Relaxed structures from a DFT study of an O vacancy near the interface of SiO2 on relaxed Si0.25Ge0.75(001)

They can include metastable forms and reference structures, such as a clean host or a free molecule. Learned potentials proposed many of the starting structures, and made any amorphous part.

A reaction's end (Ge70H6O71Si66), relaxed in r2SCAN:
213
Lattice="11.2212 0 0 0 11.2212 0 0.0683 0.5976 30.4881" pbc="T T T"
O 10.535 5.538 0.088
O 11.116 0.328 0.351
O 3.539 11.136 0.418
Ge 6.645 1.166 0.485
Ge 1.634 7.424 0.479
O 5.324 9.303 0.489
Si 4.753 4.834 0.696
Si 6.635 6.397 0.733
Si 0.948 1.495 0.819
Si 10.051 10.391 0.824
Si 9.572 4.49 0.872
Si 5.85 8.376 1.738
Si 2.743 0.376 1.812
Ge 5.641 2.941 1.9
Ge 2.875 5.821 1.871
Ge 8.315 0.196 2.035
Ge 0.07 8.654 1.952
Ge 11.006 3.043 2.097
Ge 8.28 5.76 2.318
Ge 4.162 1.603 3.317
Ge 1.427 4.405 3.322
Ge 4.274 7.26 3.294
Ge 7.031 9.822 3.329
Ge 1.565 10.024 3.308
Ge 9.845 7.272 3.415
Ge 9.69 1.597 3.521
Ge 6.989 4.189 3.574
Ge 0.027 0.137 4.743
Si 2.814 3.005 4.743
Si 2.898 8.624 4.748
Ge 5.576 11.312 4.69
Ge 5.555 5.741 4.79
Ge 0.017 5.787 4.775
Si 8.468 8.612 4.824
Si 8.42 2.946 4.986
Ge 1.433 1.593 6.13
Ge 1.466 7.219 6.127
Ge 7.058 7.163 6.141
Ge 6.991 1.486 6.192
Si 4.166 4.356 6.169
Si 9.852 4.381 6.202
Si 4.224 9.972 6.157
Si 9.853 9.976 6.17
Ge 2.847 0.158 7.547
Ge 5.635 8.592 7.538
Ge 0.03 2.983 7.567
Ge 5.586 2.958 7.554
Ge 2.821 5.768 7.563
Ge 8.46 5.766 7.582
Ge 0.029 8.594 7.563
Ge 8.466 11.344 7.58
Ge 4.213 1.572 9.016
Ge 9.852 1.568 8.993
Ge 7.057 4.327 8.984
Ge 1.447 4.351 9.008
Ge 4.234 7.187 8.974
Ge 9.841 7.191 9.011
Ge 7.063 9.944 9
Ge 1.463 9.967 9.002
Si 2.859 2.99 10.407
Si 8.485 2.965 10.38
Ge 5.626 5.748 10.381
Ge 11.233 5.735 10.407
Si 2.874 8.578 10.389
Si 8.45 8.585 10.401
Ge 0.039 11.371 10.418
Ge 5.654 11.371 10.405
Si 9.83 9.955 11.75
Ge 1.485 1.599 11.806
Ge 7.107 1.591 11.788
Si 9.842 4.318 11.779
Si 4.234 4.36 11.775
Ge 1.478 7.147 11.761
Ge 7.053 7.171 11.776
Si 4.261 9.948 11.756
Ge 8.457 5.717 13.149
Ge 11.213 8.535 13.093
Ge 0.047 3.003 13.222
Ge 5.687 3.046 13.162
Ge 2.857 5.713 13.217
Ge 5.614 8.565 13.195
Ge 2.933 11.366 13.154
Ge 8.513 11.367 13.191
Ge 1.429 9.933 14.433
Ge 4.378 1.584 14.569
Ge 9.88 1.596 14.648
Ge 9.881 7.073 14.561
Ge 7.122 9.911 14.579
Ge 1.476 4.335 14.735
Ge 7.044 4.445 14.684
Ge 4.181 7.177 14.654
Si 8.562 8.524 15.924
Si 2.701 8.576 15.948
Si 2.922 2.852 16.025
Si 8.48 3.025 16.006
Ge 0.127 11.335 15.958
Ge 5.801 11.356 16.002
Ge 5.631 5.909 16.145
Ge 0.063 5.813 16.165
Ge 3.815 10.36 17.039
Si 2.085 0.85 17.126
Si 10.367 9.496 17.116
Si 7.268 1.543 17.34
Si 4.308 4.282 17.341
Si 0.884 7.818 17.32
Si 7.134 7.386 17.429
Ge 9.946 4.217 17.532
H 10.96 3.158 17.993
O 8.472 0.896 18.293
O 3.309 5.083 18.419
O 7.855 6.328 18.423
O 6.545 8.561 18.436
Si 5.594 2.665 18.52
H 4.014 10.012 18.511
O 9.949 9.93 18.651
O 1.909 0.807 18.788
O 4.426 1.591 18.959
O 1.064 7.701 18.977
Si 8.955 5.529 19.295
Si 9.072 11.075 19.379
O 0.921 5.202 19.632
Si 2.993 1.587 19.709
Si 2.424 4.633 19.698
O 2.363 3.052 19.833
O 6.267 3.199 19.893
O 10.019 6.6 19.92
Si 6.73 9.149 19.936
Si 0.411 6.683 20.066
O 7.785 10.361 20.055
O 10.029 0.591 20.476
O 5.303 9.711 20.484
O 8.179 4.847 20.556
Si 6.725 4.276 20.985
O 5.598 5.432 21.038
O 7.218 7.968 20.955
O 3.021 5.195 21.069
O 3.258 1.009 21.178
O 4.072 7.564 21.332
O 0.858 7.061 21.58
Si 4.246 6.003 21.693
Si 4.567 9.039 21.767
Si 10.628 11.434 21.943
O 3.274 9.87 22.239
O 10.179 9.903 22.179
O 1.02 11.443 22.152
O 6.817 3.494 22.379
Si 2.624 11.36 22.37
Si 7.072 7.938 22.572
O 5.743 8.851 22.908
O 9.958 1.205 23.027
O 6.843 6.439 23.129
Si 0.782 6.831 23.202
O 4.077 5.817 23.291
O 8.424 8.39 23.289
O 11.067 5.523 23.474
Si 9.869 9.045 23.502
O 3.081 0.696 23.811
O 11.111 8.058 23.806
Si 6.552 3.041 23.898
O 5.161 2.259 24.08
Si 9.308 1.942 24.309
O 7.696 1.968 24.278
O 9.796 3.465 24.307
Si 2.948 6.306 24.372
Si 7.12 5.916 24.645
H 2.528 9.308 24.603
Si 10.094 4.997 24.655
O 6.566 4.398 24.801
O 8.731 5.86 24.836
H 1.867 9.557 24.821
O 9.675 9.993 24.77
Si 4.041 1.426 24.887
O 2.619 5.022 25.305
O 3.735 7.383 25.328
O 6.377 6.979 25.636
O 9.733 1.193 25.682
O 3.11 2.469 25.684
O 10.898 5.083 26.044
Si 10.162 10.889 25.988
O 4.707 11.63 25.97
O 0.554 10.816 26.137
Si 5.013 7.588 26.324
Si 3.106 3.918 26.375
O 5.07 9.158 26.751
O 4.553 4.241 27.018
Si 4.439 10.592 27.2
O 9.512 10.283 27.345
O 2.835 10.494 27.404
Si 1.349 11.07 27.529
O 2.098 3.88 27.615
Si 10.661 5.096 27.628
O 4.844 6.747 27.702
O 1.231 1.419 27.837
O 9.159 5.622 27.947
Si 5.137 5.218 28.163
O 10.875 3.601 28.253
O 6.71 4.842 28.282
O 0.517 6.144 28.251
Si 1.118 2.906 28.426
O 5.02 11.11 28.644
Si 10.227 9.768 28.703
O 0.565 10.246 28.682
O 10.268 8.175 28.913
Si 7.983 5.476 29.044
Si 0.125 7.098 29.507
O 4.455 5.02 29.619
H 7.412 2.307 29.731
O 7.465 6.876 29.725
O 9.429 10.432 29.935
O 1.562 2.862 29.972
O 8.571 4.51 30.232
Si 5.065 11.328 30.277
H 2.703 9.04 30.424

A reaction's end (Ge70H6O71Si66), relaxed in r2SCAN:
213
Lattice="11.2212 0 0 0 11.2212 0 0.0683 0.5976 30.4881" pbc="T T T"
O 10.481 5.588 0.124
O 11.107 0.316 0.341
O 3.534 11.133 0.421
Ge 6.64 1.168 0.483
Ge 1.628 7.419 0.484
O 5.322 9.304 0.489
Si 4.75 4.849 0.694
Si 6.636 6.405 0.742
Si 0.941 1.486 0.798
Si 10.047 10.374 0.809
Si 9.549 4.498 0.89
Si 5.845 8.38 1.742
Si 2.733 0.376 1.81
Ge 5.63 2.944 1.892
Ge 2.873 5.824 1.878
Ge 8.312 0.189 2.021
Ge 0.064 8.65 1.954
Ge 11.007 3.043 2.078
Ge 8.261 5.759 2.34
Ge 4.152 1.605 3.313
Ge 1.421 4.402 3.32
Ge 4.269 7.264 3.299
Ge 7.027 9.826 3.329
Ge 1.557 10.024 3.308
Ge 9.837 7.271 3.42
Ge 9.689 1.596 3.505
Ge 6.968 4.184 3.582
Ge 0.019 0.139 4.74
Ge 5.569 0.093 4.687
Si 2.806 3.005 4.744
Ge 5.543 5.743 4.797
Ge 0.011 5.784 4.774
Si 2.891 8.627 4.75
Si 8.462 8.614 4.826
Si 8.415 2.941 4.977
Ge 1.426 1.592 6.13
Ge 1.459 7.218 6.126
Ge 7.051 7.164 6.143
Ge 6.987 1.486 6.19
Si 4.156 4.356 6.173
Si 9.845 4.378 6.198
Si 4.218 9.975 6.156
Si 9.847 9.978 6.17
Ge 2.841 0.159 7.547
Ge 5.628 8.593 7.54
Ge 0.023 2.983 7.567
Ge 5.581 2.958 7.553
Ge 2.812 5.768 7.567
Ge 8.454 5.765 7.58
Ge 0.023 8.594 7.562
Ge 8.459 11.344 7.581
Ge 4.208 1.572 9.016
Ge 9.845 1.569 8.993
Ge 7.051 4.327 8.984
Ge 1.439 4.352 9.009
Ge 4.227 7.187 8.976
Ge 9.835 7.191 9.01
Ge 7.057 9.945 9.002
Ge 1.457 9.967 9.002
Si 2.853 2.99 10.406
Si 8.479 2.966 10.382
Ge 5.62 5.748 10.381
Ge 11.226 5.736 10.411
Si 2.867 8.578 10.391
Si 8.444 8.585 10.401
Ge 0.033 11.371 10.418
Ge 5.648 11.371 10.408
Ge 1.479 1.599 11.805
Ge 7.101 1.593 11.791
Si 9.836 4.319 11.782
Si 4.228 4.361 11.776
Ge 1.471 7.149 11.764
Ge 7.047 7.171 11.775
Si 4.255 9.948 11.758
Si 9.824 9.956 11.75
Ge 11.206 8.538 13.097
Ge 0.043 3.002 13.223
Ge 5.681 3.048 13.164
Ge 2.852 5.715 13.218
Ge 8.45 5.718 13.151
Ge 5.609 8.564 13.195
Ge 2.927 11.368 13.154
Ge 8.509 11.368 13.192
Ge 1.424 9.938 14.437
Ge 4.372 1.584 14.57
Ge 9.873 7.075 14.563
Ge 7.117 9.912 14.579
Ge 9.877 1.595 14.651
Ge 1.473 4.335 14.736
Ge 7.036 4.449 14.687
Ge 4.177 7.178 14.657
Si 8.556 8.528 15.928
Si 2.697 8.579 15.948
Si 2.92 2.852 16.028
Si 8.473 3.026 16.004
Ge 0.124 11.338 15.967
Ge 5.793 11.355 16
Ge 0.058 5.812 16.161
Ge 5.624 5.913 16.155
Ge 3.81 10.361 17.045
Si 2.083 0.856 17.137
Si 10.364 9.493 17.12
Si 7.266 1.538 17.334
Si 4.309 4.274 17.35
Si 0.883 7.813 17.315
Si 7.125 7.398 17.438
Ge 9.939 4.218 17.528
H 10.953 3.159 17.992
O 8.475 0.887 18.277
O 3.309 5.057 18.438
O 7.853 6.341 18.427
O 6.535 8.572 18.447
Si 5.6 2.658 18.524
H 4.013 10.011 18.516
O 9.945 9.922 18.657
O 1.911 0.822 18.799
O 4.431 1.591 18.975
O 1.076 7.685 18.969
Si 8.956 5.535 19.29
Si 9.072 11.078 19.374
O 0.923 5.185 19.644
Si 3.002 1.577 19.732
Si 2.428 4.622 19.724
O 2.383 3.044 19.9
O 6.291 3.19 19.889
O 10.027 6.601 19.911
Si 6.726 9.162 19.947
Si 0.418 6.674 20.061
O 7.782 10.376 20.057
O 10.039 0.609 20.456
O 5.303 9.719 20.513
O 8.186 4.855 20.554
Si 6.741 4.265 20.986
O 7.226 7.976 20.955
O 3.018 5.219 21.083
O 5.597 5.403 21.052
O 3.273 0.961 21.185
O 4.109 7.561 21.359
O 0.866 7.067 21.569
Si 4.258 5.997 21.713
Si 4.586 9.037 21.803
Si 10.633 11.451 21.926
O 10.148 9.93 22.151
O 1.024 11.424 22.152
O 3.279 9.841 22.298
O 6.86 3.478 22.376
Si 2.627 11.335 22.388
Si 7.096 7.933 22.572
O 5.78 8.858 22.927
O 9.978 1.235 23.005
O 6.852 6.433 23.122
Si 0.804 6.869 23.195
O 4.082 5.81 23.311
O 8.467 8.35 23.277
O 11.072 5.582 23.498
Si 9.884 9.065 23.48
O 3.076 0.678 23.831
O 11.171 8.134 23.775
Si 6.576 3.031 23.893
O 5.195 2.221 24.043
O 7.737 1.988 24.303
Si 9.351 1.962 24.305
O 9.847 3.482 24.303
Si 2.96 6.361 24.371
Si 7.118 5.909 24.64
Si 10.109 5.018 24.668
O 9.663 10.014 24.743
O 6.554 4.393 24.789
O 8.725 5.847 24.848
Si 4.051 1.444 24.872
O 3.754 7.479 25.276
O 2.623 5.115 25.353
O 3.131 2.54 25.607
O 6.379 6.98 25.623
O 9.801 1.203 25.665
Si 10.198 10.886 25.959
O 4.705 11.678 25.991
O 10.903 5.106 26.062
O 0.591 10.77 26.088
H 1.135 8.243 26.177
Si 5.024 7.626 26.295
Si 3.108 3.956 26.363
H 1.1 7.654 26.628
O 5.127 9.19 26.735
O 4.551 4.256 27.026
Si 4.461 10.605 27.193
O 9.546 10.29 27.319
O 2.859 10.453 27.372
Si 1.376 11.037 27.485
O 2.091 3.862 27.591
Si 10.656 5.058 27.645
O 4.821 6.774 27.665
O 1.268 1.392 27.777
O 9.159 5.597 27.963
O 10.866 3.542 28.217
Si 5.126 5.255 28.154
O 6.697 4.876 28.284
O 0.517 6.065 28.323
Si 1.122 2.868 28.388
O 5.017 11.118 28.647
Si 10.254 9.758 28.674
O 0.589 10.243 28.657
O 10.299 8.161 28.862
Si 7.978 5.483 29.055
Si 0.116 7.084 29.523
O 4.441 5.071 29.611
H 7.404 2.305 29.726
O 7.474 6.889 29.737
O 1.559 2.823 29.936
O 9.45 10.402 29.914
O 8.554 4.513 30.245
Si 5.061 11.33 30.28
H 2.694 9.032 30.42

A reaction's end (Ge70H6O71Si66), relaxed in r2SCAN:
213
Lattice="11.2212 0 0 0 11.2212 0 0.0683 0.5976 30.4881" pbc="T T T"
H 2.726 8.448 0.003
O 10.604 5.602 0.217
O 11.163 0.298 0.349
Ge 6.696 1.173 0.528
Ge 1.724 7.427 0.536
O 5.418 9.285 0.461
O 3.607 11.099 0.461
Si 0.999 1.468 0.794
Si 4.831 4.782 0.776
Si 6.706 6.355 0.756
Si 10.103 10.351 0.798
Si 9.681 4.489 0.961
Si 5.911 8.357 1.726
Si 2.783 0.365 1.825
Ge 2.94 5.797 1.904
Ge 8.373 0.164 2.026
Ge 5.704 2.914 1.99
Ge 0.114 8.639 1.971
Ge 11.101 3.011 2.125
Ge 8.323 5.731 2.368
Ge 4.329 7.253 3.303
Ge 7.073 9.807 3.328
Ge 1.594 10.022 3.325
Ge 4.187 1.58 3.353
Ge 1.487 4.389 3.355
Ge 9.882 7.262 3.437
Ge 9.739 1.573 3.519
Ge 7.035 4.176 3.638
Si 2.929 8.61 4.749
Ge 5.606 11.284 4.7
Ge 0.055 0.122 4.762
Si 2.849 2.989 4.778
Ge 5.585 5.735 4.818
Ge 0.049 5.768 4.787
Si 8.496 8.6 4.838
Si 8.47 2.913 5.004
Ge 1.45 1.581 6.148
Ge 1.489 7.21 6.129
Ge 7.014 1.468 6.197
Si 4.19 4.349 6.191
Si 9.881 4.364 6.214
Ge 7.08 7.158 6.159
Si 4.244 9.955 6.164
Si 9.871 9.967 6.183
Ge 5.605 2.943 7.559
Ge 0.043 2.968 7.583
Ge 8.473 5.746 7.584
Ge 2.829 5.758 7.571
Ge 0.041 8.578 7.564
Ge 5.642 8.577 7.55
Ge 8.473 11.327 7.59
Ge 2.859 11.36 7.552
Ge 4.214 1.563 9.013
Ge 9.847 1.56 8.998
Ge 1.447 4.349 9.012
Ge 7.06 4.318 8.989
Ge 4.229 7.181 8.982
Ge 9.841 7.181 9.007
Ge 7.059 9.938 9.005
Ge 1.461 9.957 9.003
Si 2.85 2.98 10.397
Si 8.473 2.952 10.386
Ge 5.615 5.737 10.377
Ge 11.219 5.724 10.406
Si 2.859 8.568 10.395
Si 8.439 8.571 10.391
Ge 0.027 11.357 10.415
Ge 5.642 11.362 10.406
Si 9.806 9.944 11.738
Ge 1.463 1.598 11.79
Ge 7.085 1.584 11.792
Si 9.822 4.313 11.775
Si 4.215 4.351 11.763
Ge 1.448 7.141 11.761
Ge 7.031 7.17 11.764
Si 4.239 9.947 11.753
Ge 8.421 5.71 13.132
Ge 11.171 8.527 13.09
Ge 2.902 11.372 13.139
Ge 5.655 3.04 13.157
Ge 11.238 2.989 13.21
Ge 2.823 5.694 13.195
Ge 5.588 8.561 13.183
Ge 8.483 11.344 13.181
Ge 1.381 9.951 14.405
Ge 4.331 1.59 14.564
Ge 9.836 1.582 14.626
Ge 9.816 7.073 14.553
Ge 4.136 7.171 14.613
Ge 7.078 9.909 14.583
Ge 1.442 4.322 14.717
Ge 6.997 4.457 14.668
Si 8.485 8.505 15.942
Si 2.661 8.582 15.885
Si 2.874 2.845 16.031
Si 8.417 3.006 15.963
Ge 0.073 11.33 15.952
Ge 5.747 11.365 15.993
Ge 11.234 5.798 16.118
Ge 5.562 5.917 16.122
Ge 3.767 10.346 17.011
Si 2.037 0.829 17.12
Si 10.294 9.491 17.097
Si 0.832 7.827 17.213
Si 7.203 1.557 17.333
Si 4.265 4.285 17.337
Ge 9.897 4.177 17.46
Si 7.033 7.377 17.458
H 10.914 3.134 17.946
O 8.421 0.882 18.238
O 3.294 5.11 18.421
O 7.689 6.213 18.38
Si 5.541 2.683 18.549
O 6.492 8.511 18.532
H 3.968 9.978 18.476
O 9.862 9.902 18.64
O 1.88 0.756 18.784
O 1.038 7.709 18.861
O 4.383 1.593 18.98
Si 8.869 5.468 19.192
Si 8.997 11.074 19.346
O 0.903 5.219 19.599
Si 2.93 1.594 19.693
O 2.262 3.047 19.715
Si 2.396 4.628 19.682
O 9.935 6.605 19.663
O 6.15 3.256 19.94
Si 0.312 6.695 19.892
Si 6.614 9.195 20.002
O 7.683 10.409 20.035
O 9.99 0.63 20.388
O 8.176 4.815 20.516
O 5.147 9.739 20.48
Si 6.698 4.336 20.991
O 5.651 5.572 21.043
O 3.061 5.062 21.076
O 3.848 7.53 21.135
O 7.064 8.126 21.148
O 3.153 1.089 21.196
O 0.61 7.118 21.413
Si 4.213 6.027 21.623
Si 4.254 9.014 21.641
Si 10.524 11.606 21.907
O 2.946 9.859 22.047
O 0.902 11.585 22.225
O 9.961 10.143 22.255
O 6.794 3.593 22.412
Si 2.515 11.399 22.356
Si 6.747 8.221 22.745
O 9.829 1.493 22.847
Si 11.189 7.11 22.892
O 9.671 7.685 22.907
O 5.235 8.796 22.928
O 4.215 5.904 23.225
O 6.939 6.76 23.389
Si 9.325 9.19 23.367
O 7.72 9.306 23.446
O 11.08 5.601 23.485
H 0.758 8.028 23.705
O 3.182 0.596 23.78
Si 6.564 3.173 23.95
O 5.287 2.196 24.125
H 2.113 6.841 24.249
Si 9.416 2.009 24.32
O 7.843 2.321 24.43
O 10.231 3.368 24.591
Si 3.376 6.22 24.572
Si 10.264 4.969 24.733
O 6.417 4.562 24.798
Si 7.226 5.98 24.777
O 9.947 9.523 24.804
Si 4.18 1.278 24.874
O 8.79 5.615 24.864
O 3.102 4.829 25.33
O 9.754 0.878 25.423
O 4.194 7.263 25.494
O 3.289 2.262 25.79
Si 10.296 10.653 25.883
O 4.868 11.428 25.902
O 6.755 6.984 25.975
O 11.071 5.306 26.083
O 0.686 10.708 26.067
Si 3.355 3.723 26.457
Si 5.336 7.515 26.6
O 5.275 9.078 27.034
O 4.758 3.989 27.207
Si 4.571 10.535 27.243
O 9.64 10.177 27.289
O 2.956 10.436 27.367
Si 1.459 10.999 27.467
O 2.226 3.797 27.586
Si 10.798 5.102 27.653
O 1.307 1.349 27.772
O 5.048 6.579 27.888
O 9.29 5.596 27.998
O 10.974 3.545 28.117
Si 5.308 5.03 28.306
Si 1.201 2.837 28.36
O 6.884 4.683 28.41
O 0.659 6.043 28.412
O 0.679 10.193 28.638
Si 10.343 9.71 28.67
O 5.076 11.182 28.662
O 10.395 8.121 28.911
Si 8.136 5.41 29.111
Si 0.23 7.074 29.589
O 4.577 4.839 29.733
H 7.444 2.337 29.777
O 7.571 6.804 29.769
O 1.585 2.807 29.923
O 9.53 10.392 29.885
O 8.752 4.462 30.291
Si 5.135 11.334 30.302

A reaction's end (Ge70H6O71Si66), relaxed in HSE06:
213
Lattice="11.2212 0 0 0 11.2212 0 0.0683 0.5976 30.4881" pbc="T T T"
O 10.515 5.555 0.11
O 11.107 0.315 0.372
O 3.545 11.126 0.433
Ge 6.645 1.16 0.486
Ge 1.628 7.419 0.492
O 5.325 9.296 0.493
Si 4.752 4.84 0.715
Si 0.94 1.486 0.813
Si 6.633 6.394 0.757
Si 10.047 10.378 0.836
Si 9.563 4.495 0.887
Si 5.844 8.375 1.746
Si 2.738 0.377 1.812
Ge 5.64 2.935 1.902
Ge 2.871 5.821 1.885
Ge 8.308 0.192 2.039
Ge 0.069 8.648 1.966
Ge 11.008 3.042 2.097
Ge 8.276 5.759 2.34
Ge 4.155 1.605 3.321
Ge 1.426 4.401 3.331
Ge 4.269 7.263 3.302
Ge 7.028 9.818 3.337
Ge 1.563 10.026 3.313
Ge 9.843 7.273 3.43
Ge 9.687 1.597 3.521
Ge 6.982 4.179 3.582
Ge 0.024 0.138 4.744
Ge 5.57 11.31 4.689
Si 2.812 3.005 4.75
Ge 5.552 5.741 4.791
Ge 0.015 5.784 4.782
Si 2.897 8.629 4.754
Si 8.465 8.613 4.834
Si 8.418 2.943 4.99
Ge 1.431 1.591 6.133
Ge 1.464 7.219 6.129
Ge 7.054 7.16 6.144
Ge 6.987 1.483 6.192
Si 4.163 4.356 6.172
Si 9.849 4.378 6.205
Si 4.222 9.974 6.161
Si 9.852 9.978 6.172
Ge 2.845 0.158 7.55
Ge 5.633 8.592 7.539
Ge 0.028 2.983 7.568
Ge 5.585 2.959 7.553
Ge 2.82 5.768 7.565
Ge 8.459 5.765 7.583
Ge 0.026 8.595 7.564
Ge 8.464 11.343 7.581
Ge 4.211 1.574 9.017
Ge 9.851 1.569 8.994
Ge 7.056 4.326 8.985
Ge 1.447 4.351 9.008
Ge 4.233 7.188 8.976
Ge 9.839 7.192 9.012
Ge 7.063 9.943 9
Ge 1.462 9.967 9.004
Si 2.858 2.991 10.408
Si 8.485 2.967 10.38
Ge 5.625 5.749 10.38
Ge 11.233 5.737 10.406
Si 2.873 8.579 10.389
Si 8.449 8.585 10.402
Ge 0.039 11.372 10.418
Ge 5.654 11.371 10.403
Si 9.829 9.955 11.746
Ge 1.485 1.599 11.807
Ge 7.107 1.591 11.785
Si 9.841 4.32 11.774
Si 4.233 4.362 11.773
Ge 1.478 7.149 11.76
Ge 7.051 7.172 11.777
Si 4.261 9.948 11.752
Ge 8.459 5.717 13.146
Ge 11.212 8.538 13.09
Ge 0.046 3.007 13.217
Ge 5.688 3.047 13.156
Ge 2.859 5.716 13.214
Ge 5.612 8.567 13.194
Ge 2.936 11.365 13.151
Ge 8.514 11.367 13.186
Ge 1.433 9.933 14.431
Ge 4.381 1.583 14.563
Ge 9.879 1.597 14.642
Ge 9.881 7.077 14.558
Ge 7.124 9.913 14.577
Ge 1.476 4.341 14.729
Ge 7.046 4.442 14.679
Ge 4.178 7.183 14.656
Si 8.564 8.528 15.921
Ge 0.133 11.341 15.945
Si 2.925 2.854 16.007
Si 8.481 3.022 16.002
Si 2.696 8.58 15.952
Ge 5.801 11.36 15.998
Ge 5.637 5.909 16.136
Ge 0.061 5.816 16.157
Ge 3.811 10.37 17.036
Si 2.088 0.865 17.114
Si 10.371 9.506 17.105
Si 7.267 1.548 17.339
Si 4.308 4.278 17.322
Si 0.875 7.82 17.318
Si 7.141 7.381 17.423
Ge 9.955 4.21 17.52
H 10.969 3.149 17.979
O 8.456 0.908 18.309
O 3.302 5.078 18.387
O 7.875 6.322 18.401
O 6.55 8.546 18.434
Si 5.585 2.666 18.506
H 4.011 10.022 18.509
O 9.955 9.957 18.633
O 1.902 0.849 18.773
O 4.419 1.589 18.931
O 1.045 7.691 18.974
Si 8.957 5.512 19.282
Si 9.072 11.082 19.378
O 0.925 5.193 19.618
Si 2.998 1.6 19.699
Si 2.435 4.647 19.681
O 2.401 3.073 19.856
O 6.238 3.197 19.886
O 10.018 6.572 19.924
Si 6.735 9.142 19.928
O 7.796 10.346 20.044
Si 0.406 6.667 20.063
O 10.025 0.589 20.483
O 8.169 4.823 20.527
O 5.31 9.711 20.468
Si 6.72 4.261 20.976
O 3.03 5.256 21.027
O 7.215 7.969 20.954
O 5.602 5.42 21.057
O 3.267 1.009 21.159
O 4.117 7.579 21.379
O 0.849 7.042 21.577
Si 4.256 6.011 21.701
Si 4.597 9.065 21.774
Si 10.642 11.447 21.946
O 1.034 11.457 22.137
O 3.3 9.891 22.24
O 10.201 9.921 22.201
O 6.831 3.475 22.364
Si 2.637 11.374 22.36
Si 7.083 7.958 22.569
O 5.786 8.912 22.903
O 9.983 1.222 23.03
O 6.816 6.474 23.141
Si 0.78 6.823 23.2
O 4.05 5.786 23.287
O 8.456 8.372 23.261
O 11.057 5.527 23.48
Si 9.885 9.043 23.505
O 3.086 0.713 23.8
O 11.13 8.062 23.801
Si 6.564 3.036 23.885
O 5.194 2.223 24.071
Si 9.334 1.944 24.319
O 7.726 1.994 24.279
O 9.849 3.455 24.353
Si 2.942 6.297 24.373
Si 7.103 5.917 24.639
H 2.526 9.307 24.583
Si 10.093 5.002 24.665
O 6.541 4.401 24.772
O 8.71 5.833 24.818
H 1.864 9.546 24.814
O 9.661 9.961 24.787
Si 4.055 1.423 24.88
O 2.618 5.03 25.326
O 3.741 7.379 25.312
O 6.372 6.969 25.647
O 9.733 1.167 25.681
O 3.144 2.486 25.667
Si 10.152 10.865 25.995
O 4.695 11.623 25.973
O 10.881 5.14 26.055
O 0.542 10.782 26.139
Si 5.006 7.585 26.322
Si 3.112 3.919 26.382
O 5.059 9.153 26.749
O 4.546 4.246 27.045
Si 4.43 10.586 27.202
O 9.504 10.276 27.357
O 2.828 10.489 27.406
Si 1.34 11.056 27.523
O 2.093 3.858 27.608
Si 10.649 5.099 27.637
O 4.832 6.75 27.701
O 1.214 1.407 27.808
O 9.15 5.618 27.971
O 10.864 3.589 28.219
Si 5.129 5.23 28.18
O 6.7 4.852 28.304
O 0.511 6.123 28.283
Si 1.101 2.889 28.404
O 5.009 11.098 28.648
Si 10.226 9.762 28.709
O 0.56 10.246 28.686
O 10.277 8.171 28.908
Si 7.975 5.478 29.066
Si 0.117 7.092 29.522
O 4.451 5.047 29.636
H 7.414 2.3 29.732
O 7.46 6.875 29.751
O 9.433 10.415 29.947
O 1.532 2.837 29.951
O 8.564 4.512 30.25
Si 5.062 11.317 30.28
H 2.695 9.031 30.426
